Within RPBE ΔSCF on r2SCAN+rVV10 geometries, a C atom (in C2H6N; bonded to 3 H and N; one of 2 alike) of reacted Ta(NMe2)5 (split into C8H24N4Ta (on Ru) and C2H6N (on Ru)) on bare Ru(0001) (coverage 0.99 per nm²) (remark: its lab check passed, but had no case like this; other products may be lower) is found to have a C 1s core-level binding energy (CLBE, Fermi-level reference, aligned to one measured peak) of 285.31 eV.
Within PBEsol ΔSCF on r2SCAN+rVV10 geometries, a C atom (in C4H12N2Sn; bonded to 3 H and N; C-N 1.46 Å; one of 3 alike) of the adsorbed product of the step O-Sn(NMe2)3* + H → O-Sn(NMe2)2* + HNMe2 (earlier: Sn(NMe2)4 binds at O-H and loses NMe2 as HNMe2) on SiO₂(101) (α-cristobalite, single SiOH: 4.9 nm⁻²) (coverage 0.61 per nm²) (remark: its lab check passed, but had no case like this; the product may have lower forms) is found to have a C 1s core-level binding energy (CLBE, from the surface's pre-adsorption vacuum level, aligned to one measured peak) of 291.35 eV.
Within HSE06 ΔSCF on r2SCAN+rVV10 geometries, a C atom (in C6H19N3Sn; bonded to 3 H and N; one of 6 alike) of reacted Sn(NMe2)4 (split into C6H19N3Sn (with H from the slab, on Si) and C2H6N (on Si)) on Si(100)-(2×1) with one OH and one H coadsorbed on each dimer in a non-alternating arrangement along the row (coverage 0.85 per nm²) (remark: its lab check passed, but had no case like this; other products may be lower) is found to have a C 1s core-level binding energy (CLBE, from the surface's pre-adsorption vacuum level, aligned to one measured peak) of 290.57 eV.
A C atom (bonded to 2 H and 2 C; one of 2 alike) of intact adsorbed Ru(EtCp)2 on clean Rh(111) (coverage 1.01 per nm²) was studied in PBEsol ΔSCF on r2SCAN+rVV10 geometries (remark: its lab check passed, but had no case like this; partly dissociated, with a bond stretched by over 18%), where its C 1s core-level binding energy (CLBE, Fermi-level reference, aligned to one measured peak) equals 284.91 eV.